Simulation summary

| Crystal | System | Theory | Remark | Result |
|---|---|---|---|---|
| one S atom on free-standing monolayer 1H-WS2 with one S vacancy in the upper face | transition-state structure for through-plane transport | HSE06-D3(BJ) on r²SCAN+rVV10 geometries | bonds of the sheet break open; the guest pulls one of the sheet's atoms from its place; changing places with one of the sheet's atoms may be far easier | theoretical E_gap(Γ) for a sheet supercell of 80 atoms 1.01 eV |
| one B atom on free-standing pristine monolayer 1H-MoS2 | at the transition state for passing through | r²SCAN+rVV10 | the top may be in a higher spin state; the top is a crossing of two spin states, not a saddle | theoretical E_gap(Γ) for a sheet supercell of 81 atoms 0.21 eV |
| h-BN monolayer (free-standing) with a four-atom hole from one N and its three neighbours, 6 rim atoms swapped for O, plus one Si atom | landing-site geometry | HSE06-D3(BJ) on r²SCAN+rVV10 geometries | - | theoretical E_gap(Γ) for a sheet supercell of 68 atoms 3.20 eV |
| system of one He atom and an unsupported 1H-WSe2 monolayer with one vacant Se site in its upper face | transition-state structure for through-plane transport | HSE06-D3(BJ) on r²SCAN+rVV10 geometries | - | theoretical E_gap(Γ) for a sheet supercell of 80 atoms 1.15 eV |